DFT-PBEsol gives AuPbBi (F-43m) (on the lattice of AuSnBi) a density of states within about 0.2 eV of the Fermi level of 0.369 states/eV per atom and a mean Fermi velocity of 8.680 10⁵ m/s.